First-principles data

| Formula | Case | Method | Remark | Result |
|---|---|---|---|---|
| amorphous SiO<sub>2</sub> surface with 4.1 fluorine atoms per square nanometer | etch step (*O)SiF3 + ClF3(g) → *OClF2 + SiF4(g) (ClF3 breaking the last Si-O back bond; once the site has reacted with 1 HF), Si site, reactant r(Si-F) = 1.56, 1.57, 1.57 Å and r(Si-O) = 1.61 Å, rupture of the 1.61 Å bond, A<sub>cell</sub> = 1.45 nm² | HSE06-D3(BJ)//r2SCAN+rVV10 with a ωB97M-V cluster correction | r2SCAN+rVV10 missed its lab check on barriers; a lower path may exist; one patch of a glass that a learned potential made; one site of one small amorphous model; the surface is metastable, as it has a lower form | E(TS) − E(adsorbed reactants) 0.62 eV; transition-state energy relative to the separated reactants 0.43 eV; maximum energy increase from any state to any later state along the reaction path, counting desorption 0.62 eV |
| one N atom replacing one O atom in a-InGaZnO<sub>4</sub> | fourfold O site in the pristine host with Zn at 1.91 Å and In at 2.09, 2.18 and 2.27 Å, E<sub>F</sub> = E<sub>C</sub>, ½N<sub>2</sub> and ½O<sub>2</sub> as references | HSE06 | a learned potential made the glass; not checked against measurements, and a related check on crystals missed; one site in one model | E<sub>form</sub>, charge state +1 6.62 eV; E<sub>form</sub>, charge state -1 3.64 eV |